At the optB88-vdW level, a neutral Cs vacancy (14-fold site) in Cs5CuBi2 (R-3m) (32-atom cell, from the pure elements) (remark: doubtful: it includes the strain energy of another functional's geometry) shows a formation energy of 1.18 eV.

At the DFT (r2SCAN) level, the neutral tellurium vacancy in BiY2Te (R-3m) (28-site supercell, all Δμ = 0 relative to the elemental phases) shows a formation energy of 4.10 eV.

According to DFT (r2SCAN), a neutral O interstitial in CdZn2O3 (P21) (24-atom cell, from the pure elements) has a formation energy of 1.58 eV.

According to SevenNet-l3i5 (machine-learned potential), the neutral iridium vacancy in Au3Ir2Hf3 (P-62m) (24-site supercell, all Δμ = 0 relative to the elemental phases) has a formation energy of 1.75 eV.

According to BEEF-vdW, a neutral Co-on-Ni antisite (site 2 of 3) in CoPt3Ni2 (C2/m) (36-atom cell, from the pure elements) (remark: doubtful: it includes the strain energy of another functional's geometry) has a formation energy of 0.03 eV.

At the hybrid DFT (HSE06) level, the neutral selenium vacancy (site 1 of 2) in SnCu2Tl2Se4 (Fmm2) (36-site supercell, all Δμ = 0 relative to the elemental phases) (remark: doubtful: it includes the strain energy of another functional's geometry) shows a formation energy of 1.00 eV.

According to DFT (r2SCAN), the neutral carbon vacancy in Ge5Si2C (Pm) (32-site supercell, all Δμ = 0 relative to the elemental phases) has a formation energy of -0.38 eV.

According to DFT (PBEsol), the neutral hydrogen interstitial in SrGe2O5 (P-1) (48-site supercell, all Δμ = 0 relative to the elemental phases) has a formation energy of 1.12 eV.